{"formula": "non-crystalline Ga₂O₃", "case": "H atom (nearest O at 0.979 and 2.42 Å; its O has Ga at 2.11 Å (which has 5 O), Ga at 2.13 Å (5 O), Ga at 2.24 Å (6 O)) at interstitial H (charge 0; as a hydroxyl; nearest metals Ga at 2.2 Å, Ga at 2.6 Å, Ga at 2.7 Å, Ga at 2.7 Å and Ga at 2.7 Å)", "xc": "HSE06 on r2SCAN geometries", "remark": "a learned potential made the glass; this form is never the stable one in HSE06", "net s spin on the atom (in its PAW sphere) [electrons]": -0.004}
{"formula": "amorphous InGaZnO4 of low density (5.24 g/cm³)", "case": "Ga atom (neighbours O at 1.82, 1.87, 1.89 and 1.90 Å; nearest metal Zn at 2.88 Å; 5.29 Å from the defect) at an O vacancy holding one H (charge 0; as H on metal; the missing O was bonded to 2 Ga and 2 Zn; nearest metals Ga at 1.7 Å, Zn at 2.5 Å, Ga at 2.9 Å, In at 3.3 Å and Zn at 3.5 Å)", "xc": "DFT (r2SCAN)", "remark": "a learned potential made the glass; this form is never the stable one in HSE06", "net s spin on the atom (in its PAW sphere) [electrons]": 0.003, "net p spin on the atom (in its PAW sphere) [electrons]": 0.002, "net d spin on the atom (in its PAW sphere) [electrons]": 0.002}
{"formula": "amorphous 1:1:4 indium-gallium-zinc oxide", "case": "Ga atom (neighbours O at 1.87, 1.89, 1.91 and 1.94 Å; nearest metal Zn at 3.16 Å; 1.93 Å from the defect) at an O vacancy (charge +1; the missing O was bonded to 2 Ga and 2 Zn; nearest metals Ga at 1.8 Å, Ga at 1.9 Å, Zn at 2.5 Å, Zn at 2.7 Å and Zn at 3.3 Å)", "xc": "LAK on r2SCAN geometries", "remark": "a learned potential made the glass; it may ionize in a larger cell; this form is never the stable one in HSE06", "net s spin on the atom (in its PAW sphere) [electrons]": 0.007, "net p spin on the atom (in its PAW sphere) [electrons]": 0.005, "net d spin on the atom (in its PAW sphere) [electrons]": 0.004}
{"formula": "amorphous 1:1:2 indium-gallium-zinc oxide", "case": "O atom (neighbours Ga at 1.86 Å (which has 4 O), Zn at 1.96 Å (4 O), In at 2.15 Å (3 O); 4.35 Å from the defect) at an O vacancy holding one H (charge 0; as H on metal; the missing O was bonded to 1 In, 1 Ga and 2 Zn; nearest metals Ga at 1.8 Å, Zn at 2.3 Å, In at 2.5 Å, Zn at 2.5 Å and Ga at 3.4 Å)", "xc": "LAK on r2SCAN geometries", "remark": "a learned potential made the glass; this form is never the stable one in HSE06", "net s spin on the atom (in its PAW sphere) [electrons]": 0.005, "net p spin on the atom (in its PAW sphere) [electrons]": 0.062}
{"formula": "amorphous indium gallium oxide with an atomic In:Ga ratio of 1:5", "case": "Ga atom (neighbours O at 1.88, 1.89, 1.89, 1.93 and 2.06 Å; nearest metal Ga at 2.97 Å; 4.84 Å from the defect) at an O vacancy (charge +1; the missing O was bonded to 3 Ga; nearest metals Ga at 1.8 Å, Ga at 2.2 Å, Ga at 2.4 Å, Ga at 3.4 Å and Ga at 3.5 Å)", "xc": "LAK on r2SCAN geometries", "remark": "a learned potential made the glass; this form is never the stable one in HSE06", "net s spin on the atom (in its PAW sphere) [electrons]": 0.001, "net p spin on the atom (in its PAW sphere) [electrons]": 0.001, "net d spin on the atom (in its PAW sphere) [electrons]": 0.001}
{"formula": "amorphous In-Ga oxide (In:Ga = 1:2)", "case": "O atom (neighbours Ga at 1.84 Å (which has 3 O), Ga at 1.89 Å (5 O), Ga at 1.90 Å (4 O); 2.74 Å from the defect) at an O vacancy (charge +1; the missing O was bonded to 2 In and 2 Ga; nearest metals Ga at 1.8 Å, In at 2.1 Å, In at 2.2 Å, Ga at 2.5 Å and Ga at 3.8 Å)", "xc": "LAK on r2SCAN geometries", "remark": "a learned potential made the glass; this form is never the stable one in HSE06", "net s spin on the atom (in its PAW sphere) [electrons]": 0.007, "net p spin on the atom (in its PAW sphere) [electrons]": 0.057}
{"formula": "amorphous indium zinc oxide with an atomic In:Zn ratio of 1:2", "case": "In atom (neighbours O at 2.10, 2.16, 2.20 and 2.37 Å; nearest metal Zn at 2.94 Å; 1.84 Å from the defect) with the most spin in its sphere at an O vacancy (charge +1; the missing O was bonded to 2 In and 2 Zn; nearest metals In at 1.8 Å, Zn at 2.0 Å, In at 2.6 Å, Zn at 3.0 Å and Zn at 3.0 Å)", "xc": "LAK on r2SCAN geometries", "remark": "a learned potential made the glass; this form is never the stable one in HSE06", "net s spin on the atom (in its PAW sphere) [electrons]": 0.097, "net p spin on the atom (in its PAW sphere) [electrons]": 0.086, "net d spin on the atom (in its PAW sphere) [electrons]": 0.004}
{"formula": "amorphous gallium zinc oxide with an atomic Ga:Zn ratio of 5:1", "case": "H atom (neighbours Ga at 1.58 Å (which has 3 O), Ga at 1.77 Å (4 O); nearest O at 2.30 and 2.46 Å) at an O vacancy holding two H (charge +1; as unbonded H and H on metal; the missing O was bonded to 3 Ga; nearest metals Ga at 1.7 Å, Ga at 2.1 Å, Ga at 2.5 Å, Ga at 3.0 Å and Ga at 3.4 Å)", "xc": "HSE06 on r2SCAN geometries", "remark": "a learned potential made the glass; this form is never the stable one in HSE06", "net s spin on the atom (in its PAW sphere) [electrons]": 0.001}